Q: What does r2SCAN+rVV10 give for a full inhibitor layer of dichlorodimethylsilane (bound by SiMe2Cl2 → SiC2H5Cl2* + ½ H2) on bare (0001) face of ruthenium (2.5 molecules per nm² in a 1.57 nm² surface cell) (remark: a denser layer of further products may form; a molecule has in effect broken)?
A: The mean length of the Si-Ru bonds to the surface is 2.29 Å, the mean length of the C-Ru bonds to the surface is 2.24 Å, the mean length of the Cl-Ru bonds to the surface is 2.62 Å, the mean Bader charge of a molecule's largest adsorbed fragment is -0.46 e and the change in the cell's dipole moment from the uninhibited surface (positive if its positive end points outward) is 1.26 e Å.